DFT results

Task: estimate the PBE0-D3(BJ)//ωB97X-D3(BJ) result for the gas-phase reaction HN(CH3)2 + Si(OH)3(Si(OH)3) → SiH(OH)3 + Si(OH)3(N(CH3)2) (second reactant: a molecular model of an oxygen vacancy, which is an Si-Si bond; surface modeled: silica) (remark: not checked against measurements).
Answer: transition-state enthalpy at 298 K (relative to the separated reactants, singlet path, step 1 of 2) 51.4 kJ/mol